compound & symmetry & system & theory & remark & zero-field splitting D (spin-spin part only) [MHz] & size of the zero-field splitting E (spin-spin part only) [MHz] \\
\hline
theta-aluminium oxide & C2/m & N–vacancy complex ($\mathrm{N_{O}}$–$\mathrm{V_{Al}}$), charge -2, spin 1, on the Al site with 4 O at a mean 1.77 Å and the O site with 3 Al at a mean 1.83 Å, about Cs symmetry & PBEsol on HSE06 geometries & such values missed their lab check; not corrected for spin contamination & 41741 & 317 \\
4H-carborundum & - & C–Mg complex ($\mathrm{C_{Si}}$–$\mathrm{Mg_{Si}}$), 4H polytype, charge 0, spin 1, on the hexagonal site of Si and the quasi-cubic site of Si, about C1 symmetry & DD-PBE0 on HSE06 geometries & such values missed their lab check; the ground state is unsure; not corrected for spin contamination & 1174 & 231 \\